{"formula": "monoclinic ScYRb2Se4", "sg": "P2/m", "case": "+1.2% strain applied along the [001] axis", "xc": "r2SCAN meta-GGA", "volume [Å3/atom]": 29.4}
{"formula": "Sc2GeSb", "sg": "R-3m", "xc": "MACE-MPA-0 (machine-learned potential)", "E_form [eV per atom]": -0.74}
{"formula": "tetragonal Zn2Pt3Mo", "sg": "P4/mmm", "xc": "PET-OMat-S (machine-learned potential)", "lowest zone-center optical phonon frequency (negative if imaginary) [cm^-1]": 50.41}
{"formula": "RuPdSi2", "sg": "P4/mmm", "xc": "LDA (VWN)", "electronic DOS in a window of about ±0.2 eV centered on the Fermi energy [states/eV per atom]": 0.445, "average v_F [10⁵ m/s]": 5.192}
{"formula": "Ni2CuSn", "sg": "I-4m2", "xc": "DFT (PBEsol)", "E_form [eV per atom]": -0.12}
{"formula": "orthorhombic Al2B4N3P3", "sg": "C222", "xc": "r2SCAN meta-GGA", "lowest zone-center optical phonon frequency (negative if imaginary) [cm^-1]": 188.4, "mean κ_lat (T = 300 K) [W m-1 K-1]": 31.27, "average lattice thermal conductivity of the isotopically pure crystal at 300 K [W m-1 K-1]": 31.57}
{"formula": "Pb4GeSn3", "sg": "Cm", "xc": "vdW-DF2", "electronic DOS in a window of about ±0.2 eV centered on the Fermi energy [states/eV per atom]": 0.315}
{"formula": "monoclinic PbGe2Br6", "sg": "C2/m", "xc": "optB88-vdW", "theoretical minimum vertical band gap [eV]": 2.267}